First-principles data

formula  system  functional  remark  average length of the stretching bonds [Å]
a-SiO2 terminated by OH at an areal density of 4.1 nm⁻²  band of the C-C stretch of CH3 bonded to C (mixed with the N-C stretch of CH2 bonded to C and N; the lower in wavenumber of 2 such; one mode per cell) at the reacting site after the step O-H* + (O)2Hf(NEtMe)2* → (O)3Hf(NEtMe)* + HNEtMe (earlier: Hf(NEtMe)4 binds at O-H and loses NEtMe as HNEtMe, then the grafted group loses NEtMe as HNEtMe to another O-H), 1.5 nm² cell  rev-vdW-DF2  one small patch, and a learned potential made the glass; the product may have lower forms  1.528